{"compound": "SnBiInTe4", "system": "2D sheet, biaxially strained in plane by -0.75%", "method": "GGA-PBE", "remark": "doubtful", "valence band maximum below the vacuum level [eV]": 4.78}
{"compound": "NaMnF3", "space_group": "Pm-3m", "method": "PET-OMat-S (machine-learned potential)", "Hill-averaged shear modulus G_H [GPa]": 23.76, "Young's modulus (Voigt–Reuss–Hill average) [GPa]": 63.45, "ω_max(Γ) of the simulation cell [cm-1]": 530.0, "Poisson's ratio (Voigt–Reuss–Hill average)": 0.335, "v_L (polycrystal) [km s⁻¹]": 5.636, "polycrystalline transverse sound velocity [km s⁻¹]": 2.807}
{"compound": "Pb2ZrTiO6", "space_group": "P4mm", "system": "+1.2% biaxial strain parallel to (001)", "method": "GGA-PBEsol", "strain perpendicular to the (001) plane [%]": -1.761}
{"compound": "YLuO3", "space_group": "P3m1", "system": "-1% biaxial strain parallel to (11-20)", "method": "GGA-PBE", "a [Å]": 3.599, "unit cell dimension c [Å]": 5.775, "D_calc [g/cm^3]": 7.915, "mean nearest-neighbour distance [Å]": 2.238, "minimum distance from O to its nearest neighbors [Å]": 2.152, "d_max from O to its first coordination shell [Å]": 2.575}
{"compound": "AuAg7InGa", "space_group": "Pm", "method": "vdW-DF-C09", "ΔH_f [eV per atom]": 0.00}
{"compound": "MnFeCoGe", "space_group": "F-43m", "method": "GGA-PBEsol", "average volume per atom [Å^3/atom]": 11.2}
{"compound": "Co4NiSi10", "space_group": "I4/m", "system": "-2.25% biaxial strain parallel to (001)", "method": "GGA-PBEsol", "strain perpendicular to the (001) plane [%]": 2.909}
{"compound": "FeCoB2", "space_group": "P2_1/m", "method": "WC", "average volume per atom [Å^3/atom]": 7.7}
{"compound": "TiNbCN", "space_group": "P4/mmm", "method": "MACE-MPA-0 (machine-learned potential)", "ΔH_f [eV per atom]": -1.12}
{"compound": "WReO6", "space_group": "P4/mmm", "method": "GGA-PBEsol", "average volume per atom [Å^3/atom]": 13.6}
{"compound": "BiGaN2", "space_group": "R-3m", "method": "optB88-vdW", "C33 [GPa]": 264.1, "C44 [GPa]": 59.62, "Poisson's ratio (Voigt–Reuss–Hill average)": 0.354, "v_L (polycrystal) [km s⁻¹]": 4.624, "polycrystalline transverse sound velocity [km s⁻¹]": 2.197, "Debye temperature (elastic) [K]": 307.0}
{"compound": "CoNi4Si10", "space_group": "R-3m", "system": "-1.2% biaxial strain parallel to (0001)", "method": "LDA", "a [Å]": 3.727, "unit cell dimension c [Å]": 46.59, "D_calc [g/cm^3]": 5.108, "mean nearest-neighbour distance [Å]": 2.281, "minimum distance from Ni to its nearest neighbors [Å]": 2.282, "d_max from Ni to its first coordination shell [Å]": 2.364}
{"compound": "Ga2TeSe", "space_group": "R3m", "system": "-1% biaxial strain in the (0001) plane", "method": "MACE-MPA-0+D3(BJ) (machine-learned potential)", "lowest zone-center optical phonon frequency (negative if imaginary) [cm-1]": 51.63}
{"compound": "SnPb5C4Ge2", "space_group": "P3m1", "method": "GGA-PBEsol", "average volume per atom [Å^3/atom]": 21.2}
{"compound": "MoN", "space_group": "P6_3/mmc", "method": "r²SCAN", "N(E) within ~0.2 eV of E_F [states/eV per atom]": 0.358}
{"compound": "NiCu2", "space_group": "Fm-3m", "method": "r²SCAN", "average volume per atom [Å^3/atom]": 13.3}
{"compound": "alpha-GeSe", "space_group": "Pnma", "method": "LDA", "hole effective mass m_h* harmonically averaged over directions [m_e]": 0.279}
{"compound": "CsFeS2", "space_group": "Immm", "system": "+1.5% biaxial strain parallel to (001)", "method": "GGA-PBE", "computed band gap E_g [eV]": 0.80}
{"compound": "BaNb2Bi2O11", "space_group": "R-3m", "method": "GGA-PBE", "remark": "doubtful", "hole effective mass m_h* harmonically averaged over directions [m_e]": 4.746}
{"compound": "Mn2PBr", "space_group": "P3m1", "method": "LDA", "electronic DOS g(E_F) [states/eV per atom]": 0.575, "mean Fermi velocity ⟨v_F⟩ [10⁵ m/s]": 1.880, "spin polarisation near the Fermi level [%]": -40.53, "largest local magnetic moment (spin contribution) [Bohr magnetons]": 3.521}
{"compound": "NbMo3Se8", "space_group": "Pmm2", "system": "-0.75% biaxial strain parallel to (001)", "method": "r²SCAN+D3(BJ)", "a [Å]": 3.319, "unit cell dimension b [Å]": 12.76, "unit cell dimension c [Å]": 5.809, "D_calc [g/cm^3]": 6.832, "mean nearest-neighbour distance [Å]": 2.533, "minimum distance from Mo to its nearest neighbors [Å]": 2.529}
{"compound": "Mg2ZrTiO6", "space_group": "Amm2", "method": "GGA-PBE", "D_calc [g/cm^3]": 3.390, "mean nearest-neighbour distance [Å]": 1.930, "a [Å]": 3.800, "unit cell dimension b [Å]": 7.633, "unit cell dimension c [Å]": 9.581, "mean bond length between the Mg site and its 8 nearest neighbours [Å]": 2.537}
{"compound": "RhCo2Ni", "space_group": "Pmm2", "system": "uniaxial strain ε = -1.2% along [010]", "method": "GGA-PBEsol", "N(E) within ~0.2 eV of E_F [states/eV per atom]": 1.029, "spin polarisation near the Fermi level [%]": -37.68, "largest local magnetic moment (spin contribution) [Bohr magnetons]": 1.872}
{"compound": "In2NAs", "space_group": "R3m", "system": "-3% (0001) biaxial strain, out-of-plane dimension fixed", "method": "GGA-PBE", "lowest zone-center optical phonon frequency (negative if imaginary) [cm-1]": 47.98}
{"compound": "ZrMn6Al6", "space_group": "Immm", "method": "GGA-PBE", "largest local magnetic moment (spin contribution) [Bohr magnetons]": 1.700}
{"compound": "CoNiGeSi", "space_group": "P2_1/m", "method": "optB88-vdW", "computed band gap E_g [eV]": 0.00}
{"compound": "Li2GeWO6", "space_group": "R-3", "system": "+3.6% (10-10) biaxial strain, out-of-plane dimension fixed", "method": "LDA", "strain-induced change in total energy [meV per atom]": 31.27, "average in-plane stress (σ_xx + σ_yy)/2 (tensile > 0) [GPa]": 13.68}
{"compound": "MgZnGe2O6", "space_group": "R3", "method": "GGA-PBEsol", "a [Å]": 4.976, "unit cell dimension c [Å]": 13.84, "D_calc [g/cm^3]": 5.554, "mean nearest-neighbour distance [Å]": 1.909, "minimum distance from Zn to its nearest neighbors [Å]": 1.990, "d_max from Zn to its first coordination shell [Å]": 1.990}
{"compound": "tetragonal BaO2", "space_group": "I4/mmm", "system": "+2% biaxial strain in the (110) plane, other dimensions held", "method": "GLLB-SC", "computed band gap E_g [eV]": 5.59}
{"compound": "Co2PtAl", "space_group": "Pmmm", "system": "-1.6% biaxial strain parallel to (100)", "method": "EAM (force field)", "strain-induced change in total energy [meV per atom]": 4.993, "average in-plane stress (σ_xx + σ_yy)/2 (tensile > 0) [GPa]": -3.781}
{"compound": "CaCuSi", "space_group": "P-62m", "method": "GGA-PBEsol", "average volume per atom [Å^3/atom]": 17.8}
{"compound": "SnMoSe4", "space_group": "P-6m2", "system": "+0.75% biaxial strain parallel to (0001)", "method": "rev-vdW-DF2", "a [Å]": 3.547, "unit cell dimension c [Å]": 12.77, "D_calc [g/cm^3]": 6.334, "mean nearest-neighbour distance [Å]": 2.661, "minimum distance from Mo to its nearest neighbors [Å]": 2.597, "d_max from Mo to its first coordination shell [Å]": 2.597}